DFT-r2SCAN run on indium phosphide, selenium on the phosphorus site paired with an indium monovacancy, most stable configuration of each charge state finished: charge-state -1 relaxation volume, Fermi level pinned to the valence band edge = -12.1 Å^3, V_rel (q = -1, E_F = CBM) = -25.8 Å^3, biaxial strain coefficient of the defect formation energy ((001) plane, tensile positive), lowest value over all orientations, charge state -1, Fermi energy at the valence-band edge = 33 meV/%, maximum dE_f/dε over defect orientations for biaxial tensile strain in the (001) plane, q = -1, E_F at the VBM = 54 meV/%, rate of change of the formation energy with uniaxial-stress tensile strain along [110], q = -1, Fermi energy at the valence band edge, lowest value over orientations = 7 meV/%, max ∂E_form/∂ε for [110] uniaxial stress, tension positive, maximum taken over orientations, charge state q = -1, ε_F = VBM = 43 meV/%
RPBE run on 2H-WSe2 (space group P63/mmc), N on Se's site next to a vacancy of Se, 2H polytype, at the measured lattice, charge 0, C1 but nearly C3v symmetry finished: mean separation of the defect's nitrogen atom from 3 neighbouring tungsten atoms = 1.958 angstrom
r²SCAN molecular dynamics run on bare Si(100), with buckled dimers (p(2×2)), one impact of a neutral 25 eV Ar atom, incident at 75° from the normal, on a line that passes 1.56 Å from Si at the top and 1.55 Å from Si 0.7 Å below the top, slab at 0 K, depths below the host's highest atom, negative above it (remark: one trajectory, not a mean) finished: depth of the projectile at t = 36.7 fs = -2.05 angstrom, depth of the projectile at t = 42.7 fs = -1.89 angstrom, depth of the projectile at t = 52.7 fs = -1.68 angstrom, depth of the projectile at t = 74.8 fs = -1.59 angstrom, depth of the projectile at t = 108.2 fs = -2.00 angstrom, depth of the projectile at t = 141.3 fs = -2.86 angstrom
rev-vdW-DF2//r²SCAN+rVV10 run on initially bare Si0.5Ge0.5(100)-p(2×2) with buckled dimers after adsorption of 3.3 Cl per nm², removal of one surface atom as SiCl(g), 1.23 nm² surface cell (remark: not checked against measurements; an upper bound; one random arrangement of the alloy) finished: removal energy at the easiest site found, with any ligands taken from the surface = 4.45 eV
DFT-r2SCAN run on Si3N4 (space group P31c), α-Si3N4-type structure, in shear on (11-20) along [0001], other stresses relaxed (remark: the indices depend on the axes' setting, which may be turned 180° about c from the usual one) finished: ΔV/V_0 at shear strain γ = 1.4% = 0.0 %, ΔV/V_0 at shear strain γ = 3.5% = 0.0 %, ΔV/V_0 at shear strain γ = 7% = -0.1 %, ΔV/V_0 at shear strain γ = 10.5% = -0.2 %, ΔV/V_0 at shear strain γ = 14% = -0.4 %, ΔV/V_0 at shear strain γ = 17.5% = -0.6 %
BEEF-vdW on rev-vdW-DF2 geometries run on unmodified gold (111), ordered monolayer of the alcohol C4H10O (R-OH → RO* + ½ H2, R = butyl) (remark: this kind of calculation missed its lab check; without the herringbone reconstruction) finished: most stable coverage by energy per molecule (among 3.92, 4.58 and 5.49) = 4.58 molecules/nm²
rev-vdW-DF2 run on HCl adsorbed on the Si-terminated NbSi2(10-12) surface pre-covered by 13.7 F nm⁻², surface cell area 1.53 nm² (remark: the surface itself rearranges; may include a further rebuilding of the surface) finished: net Bader charge of the adsorbate = 0.02 e, adsorption-induced work function shift Δφ = 0.00 eV, highest harmonic vibrational frequency of the adsorbate = 2804 cm⁻¹
r²SCAN+rVV10 run on polar orthorhombic Hf0.5Zr0.5O2 (space group Pca2₁), (101)-oriented film at -1% epitaxial strain, biaxial, one Hf16Zr16O64 special quasirandom structure, uniform switching through the Pbcm phase, oxygen ions passing through the cation planes (remark: this method missed its lab check; real films switch at far lower fields) finished: theoretical intrinsic coercivity from the steepest slope of the polarization-reversal path, forward = 15.0 MV/cm, intrinsic coercive field from the maximum slope of the switching path, backward = 15.0 MV/cm
DFT-PBEsol run on hydroxylated α-Al2O3(0001), with 15.3 bridging OH per nm², band of the antisymmetric deformation of CH3 bonded to Si (6 modes per cell) at the reacting site before the step O-SiMe3* + TiCl4 → O-TiCl3* + SiMe3Cl (earlier: SiMe3(NMe2) binds at O-H and loses NMe2 as HNMe2), 1.4 nm² cell (remark: not checked against measurements) finished: I_IR per cell (E ⊥ surface) = 11 km/mol
DFT-r2SCAN run on AlTiN2 (space group I41/amd, #141), C_i diffusion, host N pushed off its site and replaced by C in the relaxed initial state (remark: not checked against measurements) finished: migration energy for three-dimensional diffusion excluding zero-point energy = 2.53 eV, migration energy for three-dimensional diffusion including zero-point energy = 2.48 eV
ωB97M-V/SMD//B3LYP-D4 run on aqueous cleavage of the Si-O bond of Si(C(CH3)3)(CH3)2-OSiH3 (a cluster model of a silylated oxide or low-k film) by H3PO4, adduct-free direct pathway, 1 M etchant, 3 added explicit waters (remark: this method missed its lab check) finished: ΔE_el(separated reactants → reactant complex) = -37.0 kJ/mol, electronic energy of the transition state relative to the separated reactants (Si-O forms, Si-O breaks and 3 H transfers) = 65.8 kJ/mol, electronic energy change from the isolated reactants to the product complex = -48.3 kJ/mol
HISS run on V_Ga near the interface of SiO2 with the (1-100) face of GaN, in GaN, 6.2 Å from interface 2, bonded to 4 N atoms (remark: one site in one model; a metastable level in HSE06; a broken-symmetry spin state; the same calculation in HSE06 missed its lab check) finished: (+1/0) charge transition level above the VBM of GaN = 1.42 eV
rev-vdW-DF2 run on the reaction Al(CH3CH(CH2)CH3)3I* → Al(CH3CH(CH2)CH3)2I* + CH3CH(CH2)CH3* on Al-terminated D023-ZrAl3(110) (remark: this method missed its lab check; an adsorbate has partly split; an earlier saddle may be higher; the saddle is mainly another motion than the bond's breaking) finished: activation energy (E_a) relative to the adsorbed reactant state = 0.80 eV
DD-PBE0 on HSE06 geometries run on bixbyite indium oxide (space group Ia-3, #206), selenium on the oxygen site, charge +1, spin 1/2, about C1 symmetry, nucleus: In with 6 O at 2.11 to 2.27 Å, 4.48 Å from the atom with the most spin (remark: this charge is never the stable one; rough, as it's sensitive to the k-mesh; the isotropic part lacks core polarization) finished: A_iso(¹¹⁵In) = -45.2 MHz, b(¹¹⁵In) (A∥ = a + 2b) = 7.00 MHz
r²SCAN+rVV10//rev-vdW-DF2 run on the reaction Al(CH3)2I* → Al(CH3)2* + I* on Al/Cu-terminated η2-CuAl(001) (axes b < c < a) (remark: the same calculation in rev-vdW-DF2 missed its lab check) finished: activation energy (E_a) relative to the adsorbed reactant state = 0.41 eV, E_TS − E(gas-phase reactant) = -1.48 eV
DFT-HSE06 run on fluorine–oxygen-vacancy complex in the vicinity of the Si(001)–HfSiO4 interface, 0.4 Å into the amorphous HfSiO4 from interface 1, the upper (001) face of silicon against HfSiO4 (remark: one site in one model; not checked against measurements) finished: binding energy with respect to atomic F (positive = exothermic binding), q = +1 → +1 = 5.90 eV, F binding energy with respect to the isolated atom, Fermi energy at the valence-band edge of Si (positive if binding is favourable) = 5.86 eV, fluorine binding energy referenced to the free atom for a Fermi level in the middle of the silicon band gap (positive when bound) = 5.30 eV, E_b vs. free F atom (E_F = E_C of Si, positive if bound) = 4.74 eV
LAK on r²SCAN geometries run on amorphous gallium zinc oxide with an atomic Ga:Zn ratio of 2:1, O atom (bonded to 2 Ga and 1 Zn; 3.65 Å from the defect) at interstitial H (charge -1; as H on metal; nearest metals Ga at 1.6 Å, Zn at 1.9 Å, Ga at 3.0 Å, Ga at 3.3 Å and Ga at 3.6 Å) (remark: such values missed their lab check; a learned potential made the glass; usually not the lowest form at this charge; includes a lasting rearrangement of the glass; the sign means little, as η is near 1) finished: ¹⁷O NMR quadrupolar coupling parameter C_Q = 4.27 MHz
TASK on r²SCAN geometries run on C-doped InAlP2 (P-4m2, 1.4×10²¹ cm⁻³, 12.5% of In sites substituted), ordered alloy, neutral dopant supercell, cell not relaxed after doping (undoped r2SCAN lattice), m site, no spin-orbit (remark: not checked against measurements; another form is close in energy, and other methods may prefer it; the valence band edge is ill-defined) finished: computed mean energy of the third-lowest minority-spin impurity band in the gap (above the valence band edge) = 2.46 eV, computed bottom of the third-lowest minority-spin impurity band in the gap (above the valence band edge) = 2.10 eV, computed top of the third-lowest minority-spin impurity band in the gap (above the valence band edge) = 2.69 eV, filling of the third-lowest minority-spin impurity band in the gap = 0.0 %, share on C of the third-lowest minority-spin impurity band in the gap = 15 %, share on C's neighbors of the third-lowest minority-spin impurity band in the gap = 29 %
ωB97M-V/SMD//B3LYP-D4 run on Ge–H bond cleavage by H2O in the Ge(GeH3)(SiH3)2–H cluster model of SiGe in aqueous solution, direct mechanism in pure water, no adduct, 3 extra explicit H2O (remark: this method missed its lab check) finished: ΔE_el(separated reactants → reactant complex) = -23.5 kJ/mol, electronic energy of the transition state relative to the separated reactants (Ge-O forms, Ge-H breaks and H transfer) = 162.4 kJ/mol, electronic energy change from the isolated reactants to the product complex = 9.2 kJ/mol
RPBE//rev-vdW-DF2 run on SiH3Cl* → SiH2Cl* + H* step on a NiSi(111) slab with Ni/Si termination and 1.9 Me-amd per nm² already adsorbed, 1.54 nm² cell, Me-amd: N,N'-dimethylacetamidinate (remark: the layer rearranges into a higher form than its reference, and a lower one may exist; the search may have missed a lower arrangement of the layer; the barrier may be too low, as DFT didn't follow the whole path; getting through the layer probably has a higher barrier) finished: transition-state energy relative to the separately adsorbed products = 1.45 eV, E_TS − E(gas-phase reactant) = 0.12 eV
RPBE on rescaled PBEsol geometries run on Al (space group Fm-3m), adsorbed atomic H on the (111) surface, unreconstructed, with the B step (close-packed, with a triangular microfacet), on the vicinal (332) surface with terraces 13.1 Å wide, one H per 8.5 Å of step, with H in the terrace's middle, in an hcp hollow, bonded to 3 Al of the terrace (remark: not checked against measurements) finished: energy relative to the most stable terrace site = 0.15 eV
r²SCAN+rVV10 run on Nb on Mo's site beside O on Se's site in free-standing monolayer 2H-MoSe2 (remark: not checked against measurements) finished: formation energy when neutral (from bcc Nb, O2 gas, bcc Mo and solid Se) = -2.36 eV
rev-vdW-DF2 run on decomposition of SiH2I2* to SiH2I* + I* over silicon-terminated tetragonal WSi2(112) with preadsorbed bromine (6.4 atoms/nm²), surface cell area 1.24 nm² (remark: this method missed its lab check on clean surfaces' barriers; the layer has a lower arrangement that the search missed; the surface itself rearranges; the layer rearranges into a higher form than its reference, and a lower one may exist) finished: E_TS − E(gas-phase reactant) = 1.40 eV
HSE06 on r²SCAN geometries run on amorphous In-Zn oxide (In:Zn = 2:1), O atom (bonded to 4 In; 3.20 Å from the defect) at an O vacancy holding one H (charge +1; as H on metal; the missing O was bonded to 2 In and 1 Zn; nearest metals Zn at 1.8 Å, In at 2.1 Å, In at 2.6 Å, In at 3.7 Å and Zn at 3.8 Å) (remark: such values missed their lab check; a learned potential made the glass; includes a lasting rearrangement of the glass) finished: ¹⁷O NMR quadrupolar coupling parameter C_Q = 1.91 MHz